Calculated properties

* clean β-Si₃N₄(101̄0) surface, C atom (in C2H6N; bonded to 3 H and N; one of 2 alike) of reacted Hf(NMe2)4 (split into C6H17HfN3 (on N and Si), H (on N) and C2H6N (on Si)), at a coverage of 0.76/nm²: r²SCAN+rVV10 (remark: other products may be lower) smallest bond length d(C–H) 1.09 Å, longest C–H bond length 1.10 Å, r(C-N) 1.46 Å, z − z(top heavy atom of the adsorbate-free surface) 2.7 Å
* (101) surface of α-cristobalite SiO₂ with a single-silanol density of 4.9 nm⁻², C atom (in CH3AlClO3; bonded to 2 H, O and Al) of the adsorbed product of the step O-AlMeCl* + O3 → O-AlCl(CH2-OOOH)* (earlier: AlMe2Cl monomer binds at O-H and loses Me as CH4), at a coverage of 0.61/nm²: r²SCAN+rVV10 (remark: the product may have lower forms) smallest bond length d(C–H) 1.09 Å, longest C–H bond length 1.10 Å, r(C-O) 1.46 Å, r(C-Al) 2.00 Å, z − z(top heavy atom of the adsorbate-free surface) 2.1 Å
* Ge(100)-(2×1), with one OH and one H on each dimer, and every OH on the same side of the row, C atom (in C2H4; bonded to 2 H and C, and to Ge of the surface; one of 2 alike) of reacted C2H4 (inserted into a surface Ge-Ge bond), coverage 0.78 per nm²: r²SCAN+rVV10 (remark: other products may be lower) smallest bond length d(C–H) 1.09 Å, longest C–H bond length 1.10 Å, bonded C–C distance 1.52 Å, C(adsorbate)-Ge(surface) bond distance 1.98 Å, z − z(top heavy atom of the adsorbate-free surface) 0.0 Å
* hydroxylated wurtzite ZnO(0001) (5.6 bridging OH/nm²), C atom (in C6H15InN; bonded to 2 H, N and C) of the adsorbed product of the step O-H* + InMe2(dmp) → O-InMe(dmp)* + CH4 (dmp = 3-dimethylaminopropyl), at a coverage of 0.92/nm²: r²SCAN+rVV10 (remark: the slab has an unscreened polarization field; the product may have lower forms) smallest bond length d(C–H) 1.10 Å, longest C–H bond length 1.11 Å, r(C-N) 1.46 Å, bonded C–C distance 1.52 Å, z − z(top heavy atom of the adsorbate-free surface) 2.7 Å
* Cl-terminated Si(100)-(2×1) (one Cl per dimer atom), C atom (in C4H11O3P; bonded to 2 H, C and P) of reacted BuPO3H2 (bonded to the surface, from which Cl came loose), at a coverage of 0.42/nm²: r²SCAN+rVV10 (remark: other products may be lower) smallest bond length d(C–H) 1.09 Å, longest C–H bond length 1.10 Å, bonded C–C distance 1.53 Å, r(C-P) 1.77 Å, z − z(top heavy atom of the adsorbate-free surface) 2.4 Å
* bare (001) surface of C54-TiSi₂, C atom (in C9H17N2Zr; bonded to 3 H and N; one of 4 alike) of reacted ZrCp(NMe2)3 (split into C9H17N2Zr (on Si and Ti) and C2H6N (on Ti)), at a coverage of 0.64/nm²: r²SCAN+rVV10 (remark: the thin slab distorts; the surface is metastable, as it has a lower form; other products may be lower) smallest bond length d(C–H) 1.09 Å, longest C–H bond length 1.10 Å, r(C-N) 1.48 Å, z − z(top heavy atom of the adsorbate-free surface) 2.9 Å
* clean Si-Co-Si trilayer-terminated CoSi₂(111), C atom (in CH3; bonded to 3 H, and to Si and Co of the surface) of reacted InMe3 (split into CH3In (on Co and Si), CH3 (on Co and Si) and CH3 (on Si)), at a coverage of 0.91/nm²: r²SCAN+rVV10 (remark: other products may be lower) smallest bond length d(C–H) 1.09 Å, longest C–H bond length 1.15 Å, C(adsorbate)-Si(surface) bond distance 1.89 Å, C(adsorbate)-Co(surface) bond distance 2.30 Å, z − z(top heavy atom of the adsorbate-free surface) 1.5 Å
* bare Cu(100) surface, C atom (bonded to 3 H and Si; one of 3 alike) of intact adsorbed SiMe3(NMe2), at a coverage of 0.99/nm²: r²SCAN+rVV10 smallest bond length d(C–H) 1.09 Å, longest C–H bond length 1.10 Å, r(C-Si) 1.86 Å, z − z(top heavy atom of the adsorbate-free surface) 3.3 Å
* TiN(111) with a complete NH monolayer at the would-be N positions, C atom (in C8H24N4Ta; bonded to 3 H and N; one of 8 alike) of the adsorbed product of the step N-H* + Ta(NMe2)5 → N-Ta(NMe2)4* + HNMe2, at a coverage of 1.08/nm²: r²SCAN+rVV10 (remark: an idealized termination; the product may have lower forms) smallest bond length d(C–H) 1.09 Å, longest C–H bond length 1.10 Å, r(C-N) 1.45 Å, z − z(top heavy atom of the adsorbate-free surface) 3.2 Å
* hydroxylated cubic bixbyite In₂O₃(111) (3.4 bridging OH/nm²), C atom (in C4H13N2Si; bonded to 3 H and N; one of 4 alike) of the adsorbed product of the step O-H* + SiH(NMe2)3 → O-SiH(NMe2)2* + HNMe2, at a coverage of 0.56/nm²: r²SCAN+rVV10 (remark: the product may have lower forms) smallest bond length d(C–H) 1.09 Å, longest C–H bond length 1.10 Å, r(C-N) 1.48 Å, z − z(top heavy atom of the adsorbate-free surface) 1.5 Å
* clean monoclinic ZrO₂(1̄11) surface, C atom (bonded to 2 H, C and Ga; C-C 1.53 Å, C-Ga 2.00 Å) of intact adsorbed GaEt3, at a coverage of 0.75/nm²: r²SCAN+rVV10 smallest bond length d(C–H) 1.09 Å, longest C–H bond length 1.10 Å, z − z(top heavy atom of the adsorbate-free surface) 1.9 Å
* hydroxylated monoclinic HfO2(001), with 7.6 bridging OH per nm², C atom (in C11H24N3Zr; bonded to 3 H, N and Zr) of reacted ZrCp(NMe2)3 (turned into C11H24N3Zr (with H from the slab, on Hf and O)), coverage 0.95 per nm²: r²SCAN+rVV10 (remark: other products may be lower) smallest bond length d(C–H) 1.09 Å, longest C–H bond length 1.11 Å, r(C-N) 1.47 Å, r(C-Zr) 2.63 Å, z − z(top heavy atom of the adsorbate-free surface) 1.5 Å
* clean (110) surface of GaAs, C atom (bonded to 3 H and N; one of 10 alike) of intact adsorbed Ta(NMe2)5, at a coverage of 0.74/nm²: r²SCAN+rVV10 smallest bond length d(C–H) 1.09 Å, longest C–H bond length 1.10 Å, r(C-N) 1.46 Å, z − z(top heavy atom of the adsorbate-free surface) 3.3 Å
* bare Rh(111) surface, C atom (in C2H5N; bonded to 3 H and N) of the adsorbed product of the step NMe2* → MeN=CH2* + H* (earlier: NMe2 is adsorbed alone), at a coverage of 1.01/nm²: r²SCAN+rVV10 (remark: the product may have lower forms) smallest bond length d(C–H) 1.09 Å, longest C–H bond length 1.10 Å, r(C-N) 1.46 Å, z − z(top heavy atom of the adsorbate-free surface) 2.8 Å
* bare θ-TaN(0001), ending in Ta, C atom (in CH3; bonded to 3 H, and to 3 Ta of the surface) of reacted SiMe3Cl (split into C2H6Si (on Ta), CH3 (on Ta) and Cl (on Ta)), coverage 1.12 per nm²: r²SCAN+rVV10 (remark: the surface is metastable, as it has a lower form; other products may be lower) smallest bond length d(C–H) 1.12 Å, longest C–H bond length 1.14 Å, closest C–Ta contact distance to the surface 2.29 Å, d_max(C–Ta_surf) 2.49 Å, z − z(top heavy atom of the adsorbate-free surface) 1.7 Å
* Mo(110) with one threefold-site O atom per two top-layer Mo atoms (2×1 periodicity), C atom (in C3H8N; bonded to 3 H and N) of reacted Zr(NEtMe)4 (split into C9H24N3Zr (on Mo and O) and C3H8N (on Mo)), at a coverage of 0.55/nm²: r²SCAN+rVV10 (remark: other products may be lower) smallest bond length d(C–H) 1.09 Å, longest C–H bond length 1.11 Å, r(C-N) 1.46 Å, z − z(top heavy atom of the adsorbate-free surface) 1.5 Å